DFT results

Q: What does a collision-limit estimate on ωB97M-V//PBE0-D3(BJ) give for the gas-phase reaction CuCp(PH3) → CuCp + PH3 (remark: not checked against measurements)?
A: The maximum possible log10 k∞ at 200 °C, k∞ in s⁻¹ is -0.1, the maximum possible log10 k∞ at 300 °C, k∞ in s⁻¹ is 3.1 and the maximum possible log10 k∞ at 400 °C, k∞ in s⁻¹ is 5.3.

Q: What does r2SCAN give for amorphous indium zinc oxide (1:3 In:Zn) with one O replaced by N (on a fourfold-coordinated O site with Zn (1.95, 2.00, 2.03 Å) and In (2.05 Å) neighbors in the pristine host) (remark: a learned potential made the glass; not checked against measurements, and a related check on crystals missed; the RPA puts such levels lower in energy; one site in one model)?
A: The (+/-) CTL below the CBM is 0.57 eV.

Q: What does r2SCAN give for V_Ta in rocksalt tantalum(IV) carbide (remark: not checked against measurements)?
A: The trace of the relaxation volume tensor is -2.5 Å3, the formation energy sensitivity to equibiaxial tensile strain in the (001) plane, ∂E_form/∂ε is 86 meV/% and the strain coefficient of the formation energy for uniaxial stress along [100], tension positive is 37 meV/%.

Task: estimate the HISS + transition-state theory with r²SCAN prefactors result for the V_O-2H complex in a-In₂O₃ (site average) (remark: a learned potential made the glass; not checked against measurements; in r2SCAN it would probably ionise first at some sites).
Answer: common logarithm of the jump frequency in s⁻¹ for the lowest-barrier H migration step among metal cations, charge state 0, at 100 °C 3.3, common logarithm of the jump frequency in s⁻¹ for the lowest-barrier H migration step among metal cations, charge state 0, at 250 °C 6.0 and common logarithm of the jump frequency in s⁻¹ for the lowest-barrier H migration step among metal cations, charge state 0, at 400 °C 7.5

Task: estimate the harmonic transition-state theory on optB88-vdW//rev-vdW-DF2 result for the dissociation step *CC(O)CHC(C)O → *CC(O)CHCO + *C on the (111) facet of Mo (remark: the same calculation in rev-vdW-DF2 missed its lab check on barriers).
Answer: decadic logarithm of the forward rate coefficient in s⁻¹ at 200 °C 3.1, decadic logarithm of the forward rate coefficient in s⁻¹ at 300 °C 5.0, decadic logarithm of the forward rate coefficient in s⁻¹ at 400 °C 6.3 and log10(k_rev/s⁻¹) at 300 °C, per site at unit coverages 2.5

Task: estimate the LAK + Boltzmann transport with a constant relaxation time result for La₃Cu₄P₄O₂ (I4/mmm) (geometry optimized at the r²SCAN level) (remark: the same calculation in r2SCAN missed its lab check on Hall coefficients for a constant mean free path; a component's sign depends on the scattering that is assumed; may not be converged; so anisotropic that a polycrystal's value can lie far from the mean).
Answer: ordinary RH at 295 K (H ∥ a, low-field limit, negative if electron-like) 6.01 ×10⁻¹⁰ m³/C, weak-field ordinary Hall constant at 295 K for a c-axis field (positive if hole-like) -1.21 ×10⁻¹⁰ m³/C and ordinary Hall coefficient R0 in the weak-field limit at 295 K, averaged over directions (negative for electron-like carriers) 3.61 ×10⁻¹⁰ m³/C

Task: estimate the transition-state theory on r²SCAN+rVV10 result for the reaction [C5H9O2]* + Ru(tmm)(CO)3 → [C5H9O2]Ru(tmm)(CO)2* + CO (Ru(tmm)(CO)3 = tricarbonyl(trimethylenemethane)ruthenium) at a full inhibitor layer of pivalic acid (bound by tBuCOOH + OH* → C5H9O2* + H2O; 2.8 per nm²), less one molecule per cell, on a-SiO₂ slab with 4.1 surface OH per nm² (10 Pa gas pressure, 1.45 nm² cell) (remark: not checked against measurements; an unconfirmed saddle; one patch of a glass that a learned potential made; the slab has a lower form; with estimated vibrations).
Answer: Arrhenius activation energy of the reaction from the adsorbed state at 250 °C 1.78 eV, log10 of the frequency factor for reaction of the adsorbed molecule in s⁻¹ at 250 °C 12.8, log10(k/s⁻¹) from the adsorbed state at 250 °C -4.4, log10 of the backward rate constant (s⁻¹) at 250 °C 10.7 and log10 of the reaction probability per impingement at T = 250 °C -16.1

Task: estimate the HSE06 result for V_O near the a-Al₂O₃/a-InGaZnO₄ interface (at a depth of 5.1 Å in amorphous InGaZnO₄ from interface 2, with 2 In and 2 Zn nearest neighbors, EF = E_VBM of a-InGaZnO₄, relative to molecular O₂) (remark: one site in one model; includes a wider rearrangement of the stack; not converged with the cell's size; a lower structure may be missing; not checked against measurements).
Answer: E^f (q = +2) -2.24 eV